With r²SCAN+rVV10, we obtain for HfO2 (polar orthorhombic, No. 29) doped with Sr and Ta on 3.12% and 6.25% of the cation sites respectively (cell and ions relaxed to zero stress, single Hf29Ta2SrO64 SQS cell) a density of 10.367 g/cm³ and an effective polar phonon frequency of 305 cm-1. With transition-state theory on RPBE with r²SCAN+rVV10's prefactor, we obtain for a single platinum adatom at the B-type step edge, with its triangular microfacet, on iridium (111) (remark: the same calculation in r2SCAN+rVV10 missed its lab check on barriers; the prefactor is assumed, and may be tenfold off) a rate per path of descending the step by exchange (25 °C) of 3.1e-06 s⁻¹, a rate per path of descending the step by exchange (100 °C) of 0.011 s⁻¹, a rate per path of descending the step by exchange (250 °C) of 130 s⁻¹ and a rate per path of descending the step by exchange (400 °C) of 23000 s⁻¹. With binary-encounter-Bethe (BEB) theory on G0W0 levels//ωB97X-D3(BJ), we obtain for gaseous PMe2(OSiMe3) (name: dimethyl(trimethylsiloxy)phosphine) (remark: not checked against measurements) a total electron-impact ionization cross section at 70 eV of 24.8 Å², a total electron-impact ionization cross section at 100 eV of 23.8 Å², a total electron-impact ionization cross section at 200 eV of 18.6 Å², a total electron-impact ionization cross section at 500 eV of 10.7 Å² and a total electron-impact ionization cross section at 1000 eV of 6.46 Å². Calculations on an I interstitial defect in tantalum carbide (Fm-3m) (lowest-energy site, I kicks out C and occupies its site, I coordinated by 6 Ta and 12 C, host C displaced off-lattice, I referenced to HI with H2 as by-product) with PBEsol on rescaled r²SCAN geometries (remark: not checked against measurements; the small cell strains the interstitial, raising its energy) yield a solution energy (without zero-point energy) of 13.87 eV and a solution energy (with zero-point energy from r2SCAN) of 13.90 eV. Calculations on an ordered monolayer of the silanetriol C8H20O3Si (O-H* + R-Si(OH)3 → O-Si(OH)2R* + H2O, R = octyl) on Si(111), with one OH on each top Si atom (surface density 3.13 molecules per nm², 2 in each cell) with rev-vdW-DF2 (remark: this kind of calculation missed its lab check; such tilts were far too large; the silanes aren't cross-linked) yield a mean tilt of the tails from the surface normal of 54.5 degrees. Calculations on the polar o-phase of Hf0.5Zr0.5O2 (Pca2₁) (epitaxially strained to the (011) plane of the polar phase at 0% biaxial strain, in its own lowest-energy orientation, single Hf16Zr16O64 SQS) with HSE06 on r²SCAN+rVV10 geometries (remark: not checked against measurements) yield an energy relative to the polar Pca21 film of 0.0 meV per formula unit. Calculations on a W dopant on a Hf site neighboring a Si dopant on a Hf site in monoclinic hafnium oxide (P21/c) (μ_tot(q = +1) = 1 μB, μ_tot(q = 0) = 2 μB, q = +1 in a metastable atomic configuration) with DD-r²SCAN yield a transition level above valence band (+1/0) of 3.65 eV and a transition level below conduction band (+1/0) of 2.93 eV. With RPBE on rescaled r²SCAN geometries, we obtain for the Cu_Al–S_Al pair (with S off-center) in aluminum (Fm-3m) (108-site supercell, pair separation 4.34 Å, lattice-site separation 3.99 Å, no common host neighbors, S coordinated by 3 Al) (remark: the same calculation in r2SCAN missed its lab check on indium's pairs in Cu and Ag; may include binding to the vacancy beside S; may not be converged with the k-mesh) a binding energy (positive if they attract) of -0.001 eV. With r²SCAN with HSE06 band edges, we obtain for Ag on B's site in zinc-blende BP (F-43m) (with the pure elements as reservoirs) (remark: not converged with the cell's size; not checked against measurements) a formation energy with Fermi level in mid gap of 5.66 eV and a most stable charge with Fermi level in mid gap of 0.00 e. Calculations on vacancy-mediated migration of Pt in tantalum nitride (P-62m) (substitutional on the Ta site, paired with V_Ta) with optB86b-vdW on r²SCAN geometries (remark: not checked against measurements; activation energies built on it missed their lab check) yield a migration barrier (along [001]) of 3.57 eV, a upper bound on the migration barrier (in all three dimensions) of 5.32 eV and a top of the highest hop in which the guest moves (above the lowest guest-vacancy pair) of 3.57 eV. Calculations on a H interstitial defect neighboring a N dopant on a P site in zinc-blende gallium phosphide (F-43m) (charge +1, C3v symmetry, local vibrational mode: the highest of 4, mainly a stretch of N-H) with RPBE at r²SCAN's lattice yield a harmonic wavenumber (64-site cell, one k-point) of 3295 cm-1. Calculations on the gas-phase protolysis YCp3 + HCl → YCp2Cl + CpH with r²SCAN-D4//ωB97X-D3(BJ) (remark: the same calculation in ωB97M-V missed its lab check on activation energies) yield an activation enthalpy at 298 K (from separated reactants, singlet path) of -30.1 kJ/mol. With RPBE, we obtain for Co at the Ir/TaN coincidence phase boundary, (111) plane of Ir against the N-terminated (0001) plane of WC-type TaN (Γ = 1/1.02 atoms/nm², 16:13 interface supercell, twisted by 13.9°, TaN lattice strained 2.7% and 2.7%) (remark: the same calculation in r2SCAN missed its lab check; an idealized interface, with no sites tried inside the TaN; the fracture surfaces are metastable) a Rice-Wang change in the work of separation per solute atom (negative if embrittling) (solute on the Ir fracture surface) of -1.08 eV. With harmonic transition-state theory on RPBE//rev-vdW-DF2, we obtain for SiI2CH3* → SiICH3* + I* on Si-terminated ZrSi2(021) (c < a < b) a log10 of the forward rate constant in s⁻¹ (200 °C) of 9.3, a log10 of the forward rate constant in s⁻¹ (300 °C) of 9.9, a log10 of the forward rate constant in s⁻¹ (400 °C) of 10.4 and a log10 of the backward rate constant in s⁻¹ (300 °C, per site at unit coverages) of 2.0. With PW6B95-D3(BJ)//ωB97X-D3(BJ), we obtain for the gas-phase silylation WH2Cp2 + Si2Cl6 → WH(SiCl3)Cp2 + SiHCl3 (remark: not checked against measurements) a reaction enthalpy at 298 K of -90.5 kJ/mol. With DD-PBE0 on HSE06 geometries, we obtain for a Co dopant on a Ti site in rutile titanium dioxide (P42/mnm) (charge -2, spin 3/2, about D2h symmetry, nucleus: O with 2 Ti at 1.86 to 1.87 Å and 1 Co at 2.08 Å, 2.08 Å from the atom with the most spin, mean of 4 alike) an isotropic ¹⁷O hyperfine coupling a of -12.4 MHz, an axial ¹⁷O hyperfine coupling b (A∥ = a + 2b) of -2.39 MHz, a quadrupole coupling eQVzz/h of ¹⁷O of 1.33 MHz and a net spin on the atom (in its Voronoi cell) of 0.040 electrons. Calculations on an ordered monolayer of the sulfonic acid C10H5F17O3S (R-SO3H → RSO3* + ½ H2, R = 1H,1H,2H,2H-perfluorodecyl) on bare (110)-oriented tantalum surface (surface density 3.26 molecules per nm², 1 in each cell) with BEEF-vdW on rev-vdW-DF2 geometries (remark: not checked against measurements) yield a reaction energy per molecule (from the uncoated surface and the gas, negative if favourable) of -3.20 eV and a work function of the uncoated surface of 5.00 eV. Calculations on AlClI2 adsorbed on Al/Cu-terminated θ-CuAl2 (101) slab with r²SCAN+rVV10//rev-vdW-DF2 (remark: the same calculation in rev-vdW-DF2 missed its lab check on binding energies; some starts fell apart, so it may be short-lived) yield a harmonic free energy of adsorption at 10 Pa (200 °C) of -0.79 eV, a harmonic free energy of adsorption at 10 Pa (300 °C) of -0.52 eV and a harmonic free energy of adsorption at 10 Pa (400 °C) of -0.27 eV. With RPBE//rev-vdW-DF2, we obtain for AlH3(N(CH3)3)* on F-precovered Mo(110) (10.7 F/nm²) (in-plane cell area 1.12 nm²) (remark: the same calculation in rev-vdW-DF2 missed its lab check on clean surfaces; the layer rearranges into a higher form than its reference, and a lower one may exist; an adsorbed state may be short-lived; it may split as it lands; the layer has a lower arrangement that the search missed) a change in adsorption energy from the clean surface (positive if weaker) of 0.32 eV. Calculations on a Sn dopant on a Pb site in orthorhombic lead zirconate (4g Wyckoff position, first coordination shell of 4 oxygen atoms at an average distance of 2.50 Å) with DFT-HSE06 (remark: a charge may not be stable; a further charge may be stable) yield a lowest stable charge of -4 e. With rev-vdW-DF2, we obtain for Ni(CH3CH(CH2)CH3)Cl adsorbed on Al-terminated NiAl(100) (remark: this method missed its lab check) a formation energy (against Ni(s), CH4(g), HCl(g) and H2(g)) of -0.53 eV. With transition-state theory on HSE06-D3(BJ)//r²SCAN+rVV10 with a ωB97M-V cluster correction, we obtain for the reaction Si-O-H* + GaMe3 → Si-O-GaMe2* + CH4 (next cycle's ligand exchange; following O-H* + SiCl4 → O-SiCl3* + HCl and then O-SiCl3* + H2O → O-SiCl2(OH)* + HCl and then O-SiCl2(OH)* + H2O → O-SiCl(OH)2* + HCl and then O-SiCl(OH)2* + H2O → O-Si(OH)3* + HCl; the grafted Si is bonded to one O of the surface) on α-cristobalite SiO2(101) with 4.9 single silanols per nm² (1.63 nm² cell) (remark: r2SCAN+rVV10 missed its lab check on barriers) a log10 of the rate constant of crossing the barrier in s⁻¹ (from the adsorbed state, 300 °C) of 5.8 and a log10 of the rate constant of crossing the barrier in s⁻¹ (from the adsorbed state, 400 °C) of 6.8. Calculations on a free-standing 0.52 nm thick (100) film of Ni (Fm-3m) (3 atomic layers) with RPBE on rescaled PBEsol geometries (remark: not checked against measurements) yield an excess energy over the bulk crystal (0 K) of 0.516 eV/atom and an excess energy per nominal surface area (0 K) of 1.97 J/m². With HSE06-D3(BJ) on r²SCAN+rVV10 geometries, we obtain for HfSSe(Se-Hf-S)/HfSe2, halfway between AbC AbC and AbC BcA, HfSSe on top and its atoms listed from the bottom (bottom-up stacking notation, uppercase anions, strained into a commensurate 1×1 cell) (remark: not checked against measurements; sensitive to the layer spacing, which this method didn't relax) an energy relative to AbC AbC stacking of 42.39 meV per unit cell. With r²SCAN + T-matrix and Boltzmann transport, we obtain for a Fe dopant on an Al site in cubic aluminum antimonide (1 × 10^20 defects per cm^3, each with charge -1 and 4 unpaired electrons, no phonon scattering by free carriers) (remark: this method missed its lab check on dopants that give free carriers; the defect's scattering is probably a little low; leaves out scattering by the defect's spin or reorientation) a reduction of the lattice thermal conductivity at 300 K of 47 % and an added thermal resistivity at 300 K of 14 m K/kW. Calculations on In diffusion along the (11-22)[1-100] symmetric tilt grain boundary in hcp Ru with DFT-r2SCAN (remark: this method missed its lab check) yield an energy of the substitutional In above the most stable state of In there of 0.00 eV and an energy of the pair of substitutional In and a vacancy on Ru sites above the most stable state of In there of 1.78 eV. With HISS, we obtain for a vacancy on the Si site near the interface of SiO2 and relaxed Si0.5Ge0.5 (001) (interface 2, 8.9 Å into the Si0.5Ge0.5 layer, first shell 2 Ge + 2 Si, EF at the VBM (Si0.5Ge0.5), μ_Si from elemental Si) (remark: one site in one model; not converged with the cell's size; not checked against measurements) a formation energy (charge -1) of 4.89 eV. Calculations on a La dopant on an Al site neighboring a La dopant on an Al site in α-alumina (R-3c) (ground-state structure at each charge state q) with DFT-r2SCAN (remark: the supercell may bias an open shell's anisotropy; not checked against measurements) yield a lowest principal value of the elastic dipole (positive if it expands the crystal) (charge -1, Fermi level at the valence band top) of 37.2 eV, a middle principal value of the elastic dipole (positive if it expands the crystal) (charge -1, Fermi level at the valence band top) of 73.0 eV and a highest principal value of the elastic dipole (positive if it expands the crystal) (charge -1, Fermi level at the valence band top) of 78.6 eV. Calculations on the reaction NiCp(NO)* → Ni(NO)* + (Cp)* on Ni-terminated δ-Ni2Si(100) (axes b < a < c) with optB88-vdW//rev-vdW-DF2 (remark: the same calculation in rev-vdW-DF2 missed its lab check; an adsorbate's ring lies on the surface, and has nearly left its metal) yield an activation barrier from the adsorbed reactant of 1.05 eV. Calculations on the gas-phase dissociative ionization e⁻ + P(SiMe3)Cl2 → P(SiMe3)Cl + Cl⁺ + 2 e⁻ with PBE0-D3(BJ)//ωB97X-D3(BJ) (remark: not checked against measurements) yield a thermochemical threshold energy at 0 K of 16.34 eV. With DFT-HSE06, we obtain for an Ir dopant on a Mg site in Mg3CdTe4 (P-43m) (atomically ordered alloy) (remark: a charge may not be stable) a highest stable charge of 2 e. Calculations on Pt on C's site in C (Fd-3m) (charge -2, spin 1, about C3v symmetry, nucleus: C with 4 C at 1.51 to 1.55 Å, 4.01 Å from the atom with the most spin, mean of 3 alike) with r²SCAN on HSE06 geometries (remark: the ground state is unsure; in a test radical the isotropic part was over 25% off the all-electron value) yield an isotropic ¹³C hyperfine coupling a of 10.8 MHz and an axial ¹³C hyperfine coupling b (A∥ = a + 2b) of 0.89 MHz.